## CH3CH(CH3)OH(a) → CH3CH(CH2)OH(a) + H(a) on the Mo(110) surface with a preadsorbed bromine density of 5.3 atoms/nm², 1.12 nm² cell
optB88-vdW//rev-vdW-DF2 results
remark: the same calculation in rev-vdW-DF2 missed its lab check on clean surfaces' barriers; the layer rearranges into a higher form than its reference, and a lower one may exist
intrinsic activation energy of the surface step, from the adsorbed reactant: 1.01 eV